crystal & space group & method & density [g/cm³] & cohesive energy [eV/atom] \\
\hline
Sr(OH)2 & Cmc21 & r²SCAN+rVV10 & 3.44 & 4.40 \\